Compound, Symmetry, System, Functional, Remark, Result
Zn3V2O8, P-1, at 15 GPa, DFT-PBEsol, without LO-TO splitting, highest Γ-point phonon frequency 892 cm-1
monoclinic C₃Ge₂Si₄Ta, Cm, -, r2SCAN+rVV10, -, D(E) averaged from about 0.2 eV below to about 0.2 eV above EF 0.307 states/eV per atom
tetragonal CuLuY₂, P4/mmm, -, DFT-HSE06, -, calculated energy band gap 0.00 eV
monoclinic Au₅W, P2/m, -, DFT-r2SCAN, "doubtful: the cells may be in different spin or electronic states, so their differences needn't come from the stated change", D(E) averaged from about 0.4 eV below to about 0.4 eV above EF 0.754 states/eV per atom
tetragonal GeLaRh, I4₁md, -, DFT-r2SCAN, -, average volume per atom 22.6 Å³ per atom
monoclinic P₃S₂SbSe₄, Cm, -, rVV10, -, ω_max(Γ) of the simulation cell 444.9 cm-1
cubic Rb₃S₄W, I4̄3m, -, MS-B86bl, -, calculated energy band gap 0.00 eV
tetragonal PdTaZn₂, P4/mmm, -, DFT-PBEsol, -, resistivity ρ at 300 K 14.6 uOhm cm
rhombohedral Bi₂O₆SrZr, R3, at 4 GPa, DFT-r2SCAN, -, lowest ω_opt(Γ) (< 0 if imaginary) 83.50 cm-1; average ε∞ 5.284; orientationally averaged refractive index in the long-wavelength limit 2.299; refractive index difference ne − no -0.091
tetragonal Cs₄I₂O, I4/mmm, -, DFT-HSE06, -, calculated Eg (direct) 2.010 eV
IrSnTe, P21/c, -1.5% biaxial strain in the (001) plane, DFT-HSE06, -, calculated energy band gap 0.43 eV
monoclinic C₃N₂Ti₆, C2/m, -, DFT-r2SCAN, -, average volume per atom 10.8 Å³ per atom